Calculated properties

Q: What does r2SCAN+rVV10 give for Ce3 Pu1 Rb4 Se8 (#166)?
A: The VB1–VB2 splitting in the spin channel of the VBM is 0.00 eV and the E_VBM − E_VBM(opposite spin) is 0.01 eV.

Q: What does r2SCAN+rVV10 give for Cs3Ba2NpSe6 (C2/m)?
A: The VB1–VB2 splitting in the spin channel of the VBM is 0.14 eV.

Task: estimate the r²SCAN result for SrMnPtO6 (P312).
Answer: VB1–VB2 splitting in the spin channel of the VBM 0.13 eV

Q: What does r2SCAN+U give for Mn1 O12 Sn3 Sr4 (#229)?
A: The VB1–VB2 splitting in the spin channel of the VBM is 0.00 eV.

Q: What does r2SCAN+U give for O3 Sc1 Ti1 (#148)?
A: The VB1–VB2 splitting in the spin channel of the VBM is 0.01 eV.

Q: What does r²SCAN give for Na4CeHo3S8 (R-3m)?
A: The VB1–VB2 splitting in the spin channel of the VBM is 2.06 eV and the E_VBM − E_VBM(opposite spin) is 2.04 eV.

Task: estimate the r2SCAN+U+rVV10 result for Ag1 Br8 K3 Mn2 (#164).
Answer: VB1–VB2 splitting in the spin channel of the VBM 0.19 eV

Task: estimate the r2SCAN+rVV10 result for Ce1 La2 Se6 Tl3 (#12).
Answer: VB1–VB2 splitting in the spin channel of the VBM 0.63 eV and E_VBM − E_VBM(opposite spin) 0.59 eV